Calculations on the decomposition of SiI3* into SiI2* and I* over the Mo/Si-terminated (110) facet of MoSi2 in its tetragonal phase with harmonic transition-state theory on r2SCAN+rVV10//rev-vdW-DF2 (remark: the same calculation in rev-vdW-DF2 missed its lab check on barriers) yield a log10 of the forward rate constant in s⁻¹ at 200 °C of 8.5, a log10 of the forward rate constant in s⁻¹ at 300 °C of 9.3, a log10 of the forward rate constant in s⁻¹ at 400 °C of 9.8 and a log10 of the backward rate constant in site⁻¹ s⁻¹ at 300 °C and unit coverages of 7.3.
With r²SCAN, we obtain for a water molecule added to amorphous indium–gallium oxide (In:Ga = 1:5), either intact or as two hydroxyl groups (at a site beside a void where it rests at charge 0 as two hydroxyls, with O bonded to Ga at 1.92 Å, In at 2.15 Å, and O bonded to Ga at 1.95 Å, In at 2.18 Å, Fermi level at the conduction band minimum, against water vapour) (remark: a learned potential made the glass; not checked against measurements, and a related check on crystals missed; without dispersion; one site in one model; includes a lasting rearrangement of the glass) a defect formation energy E^f[X^q] for q = 0 of -1.00 eV.
Calculations on a Si atom (bonded to 1 O at 1.64 Å, 1 Cl at 2.04 Å and 2 Si at 2.36 to 2.37 Å; bonded to the added Cl; 0.5 Å into the Si from the Si/SiO2 interface at the channel's lower face) at a Si dangling bond (backed by two Si and one O) with added Cl (charge 0; 0.4 Å into the amorphous SiO2 from the Si/SiO2 interface at the channel's lower face) in a stack of La-doped HfO2/SiO2/Si(001) with r2SCAN ΔSCF on HSE06 geometries (remark: atoms' shifts narrowly missed their lab check; one small model of the interface; the frozen core made Si's shifts 12% too large in test molecules) yield a ΔEB(Si 2p) referenced to the mean EB inside the Si without the defect of 1.81 eV.
With LAK on r2SCAN geometries, we obtain for an O atom (bonded to 2 Ga and 1 Zn; 4.00 Å from the defect) at an O vacancy holding one H (charge +1; as H on metal; the missing O was bonded to 1 Ga and 3 Zn; nearest metals Zn at 1.6 Å, Ga at 2.3 Å, Zn at 2.5 Å, Ga at 3.0 Å and Zn at 3.2 Å) in amorphous oxide with a metal composition of In:Ga:Zn = 1:3:6 (remark: such values missed their lab check; a learned potential made the glass) an oxygen-17 quadrupolar coupling C_Q of 4.88 MHz.
With r²SCAN, we obtain for Ge(i) migration in cubic BN (path: the lowest for long-range travel, charge +2) (remark: a rival form or path lies close; not checked against measurements) a pressure derivative of the migration barrier, dE_m/dP of 0.2 Å^3, a biaxial strain sensitivity of the activation energy for migration, (001) plane, tension positive, signed minimum over orientations of -77 meV/%, a strain derivative of the migration barrier for biaxial strain in the (001) plane (tensile positive), maximum over orientations of 38 meV/%, a lower limit over orientations of the slope of hopping barrier versus tensile strain, uniaxial loading along [110] of -367 meV/% and a largest (most positive) strain coefficient of the migration energy among orientations, under uniaxial tension along [110] of 290 meV/%.
With PBEsol ΔSCF on r2SCAN+rVV10 geometries, we obtain for a surface Si atom (bonded to 3 C, and to C and Zn of the adsorbate; level with the adsorbate-free surface's top heavy atom) beside reacted ZnEt2 (split into C2H5Zn (on C and Si) and C2H5 (on Si)) on clean hexagonal 4H-SiC(11-20) (adsorbate coverage of 0.93 per nm²) (remark: its lab check passed, but had no case like this; other products may be lower) a BE(Si 2p3/2) relative to E_vac of the surface prior to adsorption (single-line experimental calibration) of 105.34 eV and a ΔBE(Si 2p3/2) vs. the substrate peak of -0.23 eV.
With HSE06-D3(BJ)//r2SCAN+rVV10, we obtain for the ligand transfer F* + GeCl4 → Cl* + GeFCl3, which hands Cl to the added Al atom (originally bonded to 5 F) on AlF3/α-AlF3(01-12) with one AlF3 unit added (1.92 nm² slab cell) (remark: r2SCAN+rVV10 missed its lab check on barriers; a higher saddle may lie on the way; a lower path may exist; the barrier may be largely the molecule's release from another site) a ΔE‡ relative to the adsorbed state of 1.33 eV, an ETS relative to the separated reactants of 0.67 eV and a reverse reaction barrier with the products still adsorbed of 0.42 eV.
Calculations on the etch step (*N)(*O)2Si(NH2) + HF(g) + NH3(g) → (*N)(*O)SiF(NH2) + *OH + NH3(g) (HF breaking the Si-O back bond, with NH3 as the proton's relay) on Si2N2O (amorphous, surface groups per nm²: 1.7 NH2, 3.4 OH, 3.4 NH) (central Si with r(Si–O) = 1.63, 1.64 Å and r(Si–N) = 1.71, 1.72 Å before reaction, scissile bond 1.63 Å, A_cell = 1.18 nm²) with HSE06-D3(BJ)//r2SCAN+rVV10 (remark: its edge-sharing tetrahedra may be unusually reactive; one patch of a glass that a learned potential made; one site of one small amorphous model; the surface is metastable, as it has a lower form) yield a theoretical post-step slab gap (thin slab, incl. surface states, free of gaseous products) of 5.30 eV, an E_HOMO of the reacted slab (E_vac = 0, any gas product removed) of -6.47 eV and a slab LUMO energy vs. vacuum after reaction, with any gas-phase product removed of -1.17 eV.
Calculations on a V_Si(H)_4 complex in the near-interface region of Si3N4 on Si(001) (at a depth of 3.8 Å in the Si from interface 1) with r²SCAN (remark: one site in one model; the defect moves or rebonds away from this site; includes a wider rearrangement of the stack; the carrier is trapped on other atoms nearby; not checked against measurements) yield a −ΔE for the capture of 4 free H atoms, with q = 0 before and after capture of 12.15 eV and an E_bind (positive = bound) referenced to 4 H atoms in vacuum, EF = EV of Si of 12.15 eV.
Calculations on a vacant Si site near the interface of SiO2 on 4H-SiC(1-100) (5.6 Å into the 4H-SiC from interface 2, at a site bonded to 4 C, Fermi level at the VBM of 4H-SiC, against Si) with HISS (remark: one site in one model; not checked against measurements) yield an E^f (q = -1) of 9.97 eV, an E^f (q = -2) of 12.90 eV, an E^f (q = -3) of 16.19 eV and an E^f (q = -4) of 20.03 eV.
Calculations on the B-Be pair (B(Al)–Be(Al)) in AlN (charge 0, C1 symmetry, atom: the defect's B, with 4 N as neighbours) with r²SCAN yield a largest principal self-force constant with all other atoms frozen of 19.6 eV/Å², a self-force constant along the middle principal axis with the rest of the lattice frozen of 16.5 eV/Å² and an on-site force constant along the softest direction (all other atoms fixed) of 12.6 eV/Å².
Calculations on a single adatom of Pd at a step of type A (square microfacet) on Co(0001) with transition-state theory on RPBE (remark: the same calculation in r2SCAN+rVV10 missed its lab check on barriers) yield a rate constant k(25 °C) per path for descent of the step by hopping of 660 s⁻¹, a rate constant k(100 °C) per path for descent of the step by hopping of 52000 s⁻¹, a rate constant k(250 °C) per path for descent of the step by hopping of 7.7e+06 s⁻¹ and a rate constant k(400 °C) per path for descent of the step by hopping of 1.2e+08 s⁻¹.